{"compound": "isolated neutral P–Ir diatomic system", "system": "lowest state found, head-on (180° c.m. scattering), c.m. energies", "method": "scalar-relativistic CCSD(T)", "remark": "not checked against measurements", "distance of closest approach r0 at E = 1000 eV [Å]": 0.581}